DFT results

In5Ta5O4(CN2)F20 (Cm) by HSE06 => clamped-ion dielectric permittivity ε(∞) 2.64, lowest zone-center optical phonon frequency 10 1/cm, highest phonon frequency at Γ with the non-analytical term correction 2250 1/cm
CsRb2Hf3Ge3TaO16 (No. 8) by r2SCANh => clamped-ion dielectric permittivity ε(∞) 2.48, lowest zone-center optical phonon frequency 3 1/cm, highest phonon frequency at Γ with the non-analytical term correction 893 1/cm
Cs2SnI2Cl4 (No. 139) by HSEsol => clamped-ion dielectric permittivity ε(∞) 3.20, lowest zone-center optical phonon frequency 14 1/cm, highest phonon frequency at Γ with the non-analytical term correction 313 1/cm
TiO2-OI (Pbca) by HSE06 => clamped-ion dielectric permittivity ε(∞) 6.26, lowest zone-center optical phonon frequency 119 1/cm, highest phonon frequency at Γ with the non-analytical term correction 862 1/cm; vs expt.: TiO2 (rutile, P42/mnm): electronic permittivity 7.37 (weighted mean over directions)
K2Hf3O6(O2) (No. 12) by HSE06 => clamped-ion dielectric permittivity ε(∞) 2.82, lowest zone-center optical phonon frequency 71 1/cm, highest phonon frequency at Γ with the non-analytical term correction 956 1/cm
YWMoO6 (No. 149) by HSE06, on the structure from r2SCAN => clamped-ion dielectric permittivity ε(∞) 5.51
ScAlN2 (No. 33) by r2SCAN => clamped-ion dielectric permittivity ε(∞) 5.36, lowest zone-center optical phonon frequency 164 1/cm, highest phonon frequency at Γ with the non-analytical term correction 845 1/cm
MgNb2O6 (magnesium niobate) (No. 136) by r2SCAN => clamped-ion dielectric permittivity ε(∞) 5.40, lowest zone-center optical phonon frequency -110 1/cm, highest phonon frequency at Γ with the non-analytical term correction 864 1/cm